Simulation summary

amorphous SiO2 surface bearing 4.1 OH groups per nm², Mo(CO)6 adsorbed on a full inhibitor layer of CF3COOH (bound by CF3COOH + OH* → C2O2F3* + H2O; 3.4 per nm²), A = 1.45 nm² per cell | transition-state theory on optB88-vdW//r²SCAN+rVV10 (remark: not checked against measurements; one patch of a glass that a learned potential made; the slab has a lower form; with estimated vibrations) | Arrhenius activation energy of molecular desorption at 250 °C: 0.63 eV | decadic logarithm of the molecular desorption rate constant in s⁻¹ at 150 °C: 8.9 | decadic logarithm of the molecular desorption rate constant in s⁻¹ at 250 °C: 10.4 | decadic logarithm of the molecular desorption rate constant in s⁻¹ at 350 °C: 11.3